scheelite-type barium molybdate in I41/a, oxygen self-interstitial (O_i) / r2SCAN with HSE06 band edges / unpaired electrons (charge +3): 1 / unpaired electrons (charge +2): 0.00 / unpaired electrons (charge +1): 1 / unpaired electrons (charge 0): 0.00 / unpaired electrons (charge -1): 1 / unpaired electrons (charge -2): 0.00
KIO4 in I41/a, Ca on K's site / r2SCAN with HSE06 band edges (remark: further charges may be stable) / unpaired electrons (charge +1): 0.00 / unpaired electrons (charge 0): 1